Compound & Space group & Theory & Result \\
\hline
Cs$_{2}$TlPCl$_{6}$ & No. 225 & r2SCAN+rVV10 & highest NQR line (Cl) 15.6 MHz \\
Fe$_{4}$SnSb$_{12}$ & No. 204 & r2SCAN & highest NQR line (Sb) 72.4 MHz \\